Simulation summary

formula	space group	system	functional	remark	relaxation volume (charge 0) [Å³]
orthorhombic disilicon dinitride oxide (Si2N2O)	#36	Sb_Si defect, in its lowest form at each charge	r²SCAN	not checked against measurements	11.4